{"compound": "Sc4FeCo", "space_group": "P4/mmm", "method": "DFT-r2SCAN", "unscreened free-carrier plasma energy ħω_p [eV]": 3.45, "unscreened plasma energy (minimum over polarisation directions) [eV]": 3.08, "position of the lowest plasmon resonance [eV]": 12.78, "−ε_1/ε_2 at 633 nm": 0.20, "absorptance averaged over the solar spectrum in the opaque limit [%]": 48, "light transmittance τ_v of a 10 nm layer [%]": 32}
{"compound": "TaFeIrZn", "space_group": "No. 216", "method": "DFT-r2SCAN", "minimum Fe–Zn interatomic distance [angstrom]": 2.65, "minimum Ta–Fe interatomic distance [angstrom]": 2.65, "minimum Ta–Ir interatomic distance [angstrom]": 2.65}
{"compound": "Ag5MnCl12", "space_group": "No. 12", "method": "r²SCAN+rVV10", "net spin moment [μB per atom]": 0.0}
{"compound": "Rb2Cr2O7", "space_group": "No. 15", "method": "DFT-r2SCAN", "m_e* at 28° from the ab-plane normal [m₀]": 13, "conduction-band effective mass along the [10−1] axis [m₀]": 18, "b-axis electron effective mass [m₀]": 29}
{"compound": "Sc2AgZn", "space_group": "No. 225", "method": "DFT-r2SCAN", "Im ε_inter at ħω = 0.5 eV": 18, "Im ε_inter at ħω = 0.75 eV": 6.7, "Im ε_inter at ħω = 1 eV": 6.3, "Im ε_inter at ħω = 1.25 eV": 12, "Im ε_inter at ħω = 1.5 eV": 12, "Im ε_inter at ħω = 2 eV": 10}
{"compound": "MgTa2Ir3Sb3", "space_group": "No. 9", "system": "121Sb Mössbauer spectrum", "method": "DFT-r2SCAN", "mean IS (vs. InSb) [mm/s]": 2.87}
{"compound": "Zr2RhGa2", "space_group": "No. 127", "method": "DFT-r2SCAN", "crystallographic density D_x [g/cm³]": 8.01}
{"compound": "KAgRe2O8", "space_group": "No. 12", "method": "DFT-r2SCAN", "r²SCAN energy gap without spin-orbit interaction [eV]": 2.92}
{"compound": "CaZrO3", "space_group": "No. 63", "method": "DFT-r2SCAN", "energy above the ground-state hull [meV per atom]": 57, "cohesive energy (E_coh) [eV per atom]": 6.80, "crystallographic density D_x [g/cm³]": 4.71, "measured": "CaZrO3 (perovskite type, Pnma): density = 4.621 g/cm³ (X-ray cell volume)"}
{"compound": "CsCu2F4", "space_group": "No. 15", "method": "r²SCAN+U", "average QTAIM charge of Cs [e]": 0.92, "average QTAIM charge of Cu [e]": 1.06, "average QTAIM charge of F [e]": -0.76}
{"compound": "BaNiSn", "space_group": "No. 62", "method": "DFT-r2SCAN", "electron occupation of the 5p subshell per tin atom": 3.6, "centroid of the occupied Sn 5p PDOS (E_F = 0) [eV]": -2.10}
{"compound": "Ca2CuZn2P3", "space_group": "No. 194", "method": "DFT-r2SCAN", "Bader volume averaged over Ca sites [Å³]": 13.2, "Bader volume averaged over Cu sites [Å³]": 15.8, "Bader volume averaged over Zn sites [Å³]": 14.0, "Bader volume averaged over P sites [Å³]": 26.5}
{"compound": "CsAgV2Cl8", "space_group": "No. 147", "method": "r²SCAN+U+rVV10 shifted to the HSE06 gap", "n(0)": 1.82, "electronic contribution to the dielectric constant": 3.31, "refractive index n (λ = 589 nm)": 1.88, "zero-frequency electronic birefringence Δn(0)": 0.023, "birefringence Δn at 589 nm": 0.031, "Abbe's number": 17}
{"compound": "Li2CuP2O7", "space_group": "No. 15", "method": "DFT-r2SCAN", "net spin moment [μB per atom]": 0.0}
{"compound": "CaPt2Si", "space_group": "No. 180", "method": "DFT-r2SCAN", "unscreened free-carrier plasma energy ħω_p [eV]": 2.65, "position of the lowest plasmon resonance [eV]": 12.64, "absorptance averaged over the solar spectrum in the opaque limit [%]": 48, "light transmittance τ_v of a 10 nm layer [%]": 35, "bandwidth of hyperbolic dispersion [eV]": 0.00, "average imaginary part of the interband relative permittivity (800–2500 nm)": 27}
{"compound": "BaSnOS", "space_group": "Pbcm", "method": "r²SCAN+rVV10", "b-axis electron effective mass [m₀]": 0.88, "c-axis electron effective mass [m₀]": 1.0, "m_e*[100] [m₀]": 4.6}
{"compound": "La4PdIn", "space_group": "No. 15", "method": "DFT-r2SCAN", "absorption cross section per unit volume of a small sphere in water from 400 to 700 nm [μm²/μm³]": 21, "absorption cross section per unit volume of a small sphere in water from 700 to 1350 nm [μm²/μm³]": 4.4}
{"compound": "BaAu3GaAl", "space_group": "No. 63", "method": "DFT-r2SCAN", "absorption cross section per unit volume of a small sphere in water from 400 to 700 nm [μm²/μm³]": 23, "absorption cross section per unit volume of a small sphere in water from 700 to 1350 nm [μm²/μm³]": 6.3}
{"compound": "Ba2Pt2In3", "space_group": "No. 12", "method": "DFT-r2SCAN", "lightness in the CIE L*a*b* color space": 78, "CIE 1976 a* coordinate": 0.00, "b* value": 7, "C*": 7}
{"compound": "LiDyGe", "space_group": "No. 189", "method": "DFT-r2SCAN", "C11 [GPa]": 116, "C12 [GPa]": 28.5, "C13 [GPa]": 39.0, "C33 [GPa]": 145, "C44 [GPa]": 66.3}
{"compound": "Hf2Co3Cu4", "space_group": "No. 69", "method": "DFT-r2SCAN", "Bader volume averaged over Hf sites [Å³]": 13.2, "Bader volume averaged over Co sites [Å³]": 12.4, "Bader volume averaged over Cu sites [Å³]": 13.7}
{"compound": "HfTiON2", "space_group": "No. 107", "method": "r²SCAN + spin-orbit coupling", "magnitude of the valence-band spin splitting [meV]": 8, "CB spin splitting [meV]": 0.00, "k-linear conduction-band spin-splitting coefficient [eV Å]": 0.07}
{"compound": "Sr3Ga8Ti3O20", "space_group": "P-1", "method": "r²SCAN+U shifted to the HSE06 gap", "n(0)": 1.89, "electronic contribution to the dielectric constant": 3.58, "refractive index n (λ = 589 nm)": 1.68, "zero-frequency electronic birefringence Δn(0)": 0.133, "birefringence Δn at 589 nm": 0.916, "photon energy hν at the 1 per micron onset of direct absorption [eV]": 1.83}
{"compound": "Ti3PdC", "space_group": "No. 12", "method": "DFT-r2SCAN", "atomic volume [Å3/atom]": 14}
{"compound": "Ti2RhGa", "space_group": "No. 65", "method": "DFT-r2SCAN", "E_f [eV per atom]": -0.6}
{"compound": "La3Rh4P4", "space_group": "No. 71", "method": "DFT-r2SCAN", "atomic volume [Å3/atom]": 19}
{"compound": "La5AuSn2", "space_group": "Pbam", "method": "DFT-r2SCAN", "minimum La–Au interatomic distance [angstrom]": 3.02, "minimum La–Sn interatomic distance [angstrom]": 3.35}
{"compound": "BiPO4", "space_group": "No. 11", "method": "DFT-r2SCAN", "C46 [GPa]": 13.8}
{"compound": "BaCa2LaNi", "space_group": "No. 123", "method": "DFT-r2SCAN", "unscreened free-carrier plasma energy ħω_p [eV]": 2.41, "unscreened plasma energy (minimum over polarisation directions) [eV]": 2.25, "position of the lowest plasmon resonance [eV]": 9.56, "−ε_1/ε_2 at 633 nm": 0.17, "absorptance averaged over the solar spectrum in the opaque limit [%]": 43, "light transmittance τ_v of a 10 nm layer [%]": 34}
{"compound": "RbKNaBP2", "space_group": "No. 12", "method": "r²SCAN+rVV10", "atomic volume [Å3/atom]": 27}
{"compound": "MgFe2(PO4)2(OH)2·8H2O", "space_group": "P-1", "method": "r²SCAN+U", "antiferromagnetic transition temperature [K]": 43, "mean-field transition temperature T_MF [K]": 220, "paramagnetic Curie temperature θ_p [K]": -235, "energy width of the spin-wave spectrum [meV]": 24, "maximum magnon velocity [km s⁻¹]": 12}
{"compound": "La2Rh4PtSn3", "space_group": "No. 115", "method": "DFT-r2SCAN", "electron occupation of the 5d subshell per platinum atom": 9.0, "centroid of the occupied Pt 5d PDOS (E_F = 0) [eV]": -3.03, "electron occupation of the 5s subshell per tin atom": 1.3, "centroid of the occupied Sn 5s PDOS (E_F = 0) [eV]": -7.96, "electron occupation of the 5p subshell per tin atom": 2.6, "centroid of the occupied Sn 5p PDOS (E_F = 0) [eV]": -3.14}